Calculated properties

Calculations on Cs$_{2}$ZnGe$_{3}$Se$_{8}$ (space group P2$_{1}$2$_{1}$2$_{1}$) (on the r2SCAN+rVV10 structure) with HSE yield a computed E$_{g}$^dir of 2.33 eV. In experiments on it, the band gap is 2.31 eV (orthorhombic).